Calculated properties

Within r2SCAN+rVV10, the etch step (*O)3Si(OCH3) + HF(g) + HF(g) → (*O)3SiF + CH3OH(g) + HF(g) (HF replacing OCH3, with a second HF as the proton's relay) on low-cristobalite SiO<sub>2</sub>(101) with 4.9 OCH<sub>3</sub> per square nanometre (1.63 nm² cell) is found to have a slab valence band maximum (VBM) including surface states, relative to vacuum, before reaction of -6.72 eV, a slab LUMO energy vs. vacuum before the reaction step of -0.48 eV, a highest occupied eigenvalue of the reacted slab, referenced to the vacuum level, with no gas-phase products present of -6.81 eV and a position of the slab's lowest empty electronic level after the step and loss of any gaseous product (vacuum level set to zero) of -0.60 eV. Within r2SCAN+rVV10, the etch step (*Ge)(*GeF)2GeF + HCl(g) → (*Ge)(*GeF)GeClF + *GeHF (HCl breaking the Ge-Ge chain bond) on F-terminated Ge(110) (one F per surface Ge atom) (1.36 nm² cell) (remark: its k-points omit Γ, so the gap may be too wide) is found to have a slab valence band maximum (VBM) including surface states, relative to vacuum, before reaction of -7.59 eV and a slab LUMO energy vs. vacuum before the reaction step of -5.52 eV. Within r2SCAN+rVV10, the reaction N-SiH(NMe2)2* + N → N-Si(NMe2)2* + NH (hydrogen abstraction by a radical; following N-H* + SiH(NMe2)3 → N-SiH(NMe2)2* + HNMe2; the grafted Si is bonded to one NH of the surface) on (0001) face of β-Si<sub>3</sub>N<sub>4</sub> bearing 6.0 NH<sub>2</sub> and 6.0 NH per 100 Å² (1.50 nm² cell) is found to have a highest occupied orbital energy E<sub>HOMO</sub> of the unreacted slab (vacuum level at zero) of -4.39 eV, an energy of the slab's lowest unoccupied state relative to the vacuum level before reaction of -0.66 eV and a change in the supercell dipole moment along the outward surface normal from the pre-reaction surface to the TS of -0.08 e Å. Within r2SCAN+rVV10, (101) ZnF<sub>2</sub> (1.32 nm² cell) is found to have a HOMO level of the slab relative to vacuum of -8.14 eV and a LUMO energy of the slab with respect to the vacuum level of -4.18 eV.